* Zn2GeSiN4 (Pc), -1.5% uniaxial strain along [001]: PET-OMat-S (machine-learned potential) strain energy 1.924 meV atom⁻¹, uniaxial tensile stress (negative in compression) -3.669 GPa
* ordered Ga0.8Al0.2N (I-4m2, No. 119), +1.5% equibiaxial strain in (100), other strain components zero: SevenNet-l3i5 (machine-learned potential) strain energy 6.812 meV atom⁻¹, average in-plane stress (σ_xx + σ_yy)/2 (tensile > 0) 6.161 GPa